Simulation summary

At the GGA-PBEsol level, Rb3KI8 (Cm, #8) (remark: doubtful) shows a mean electronic dielectric constant ε∞ of 6.949 and a directionally averaged long-wavelength refractive index of 2.636. According to r²SCAN, RbKAuAs (P2_1/m, #11) (remark: doubtful) has a mean electronic dielectric constant ε∞ of 6.209 and a directionally averaged long-wavelength refractive index of 2.492. At the r²SCAN level, Na2InGaH4 (Amm2, #38) (remark: doubtful: two programs disagree under PBEsol) shows a mean electronic dielectric constant ε∞ of 6.258 and a directionally averaged long-wavelength refractive index of 2.502. At the GGA-PBEsol level, BaCa2I2Br4 (C2, #5) shows a mean electronic dielectric constant ε∞ of 3.412 and a directionally averaged long-wavelength refractive index of 1.847. According to LDA, Ca2ZrTiO6 (C2/m, #12) has a mean electronic dielectric constant ε∞ of 5.403 and a directionally averaged long-wavelength refractive index of 2.324. At the AK13 level, Ba2AgN (R3m) (remark: doubtful) shows a mean electronic dielectric constant ε∞ of 10.10 and a directionally averaged long-wavelength refractive index of 3.178. At the AK13 level, Mg2GaPN4 (Pmn2_1, #31) (-0.8% equibiaxial strain in (001)) shows a mean electronic dielectric constant ε∞ of 4.063 and a directionally averaged long-wavelength refractive index of 2.016. According to GGA-PBEsol, Ge2BiInSe5 (Cm) (remark: doubtful) has a mean electronic dielectric constant ε∞ of 27.89 and a directionally averaged long-wavelength refractive index of 5.281. According to PBEsol+D3(BJ), BaZnO2 (P3_121, #152) (-3.6% axial strain in the [0001] direction) has a mean electronic dielectric constant ε∞ of 4.243, a directionally averaged long-wavelength refractive index of 2.060 and a Δn (ne − no) of 0.006. According to PBEsol+U+D3(BJ), Li2HfBr6 (R-3, #148) has a mean electronic dielectric constant ε∞ of 3.660, a directionally averaged long-wavelength refractive index of 1.913 and a Δn (ne − no) of -0.145. According to GGA-PBEsol, Sr2MgTeO6 (C2/m) has a mean electronic dielectric constant ε∞ of 3.796 and a directionally averaged long-wavelength refractive index of 1.948. At the N12 level, ThSe2Cl2 (C2/m, #12) (remark: doubtful) shows a mean electronic dielectric constant ε∞ of 4.668 and a directionally averaged long-wavelength refractive index of 2.160. According to GGA-PBEsol, Be2Si2PAs3 (C2) (remark: doubtful) has a mean electronic dielectric constant ε∞ of 10.65 and a directionally averaged long-wavelength refractive index of 3.264. At the r2SCAN+D3(BJ)-ATM level, LiZnPO4 (I-4) (+1% uniaxial strain along [100], other dimensions held) shows a mean electronic dielectric constant ε∞ of 2.587 and a directionally averaged long-wavelength refractive index of 1.609. At the LDA level, SrInO6I (P312, #149) shows a mean electronic dielectric constant ε∞ of 3.428, a directionally averaged long-wavelength refractive index of 1.852 and a Δn (ne − no) of -0.157. At the r²SCAN level, RbBrF2 (P6_3/mmc, #194) ([0001], [1-100] shear strain component = +0.75%) shows a mean electronic dielectric constant ε∞ of 2.110 and a directionally averaged long-wavelength refractive index of 1.453.